RhBaTeO6 [P312] by DFT (r2SCAN) -> basal-plane hole effective mass 33 mₑ, m_h* along c 20 mₑ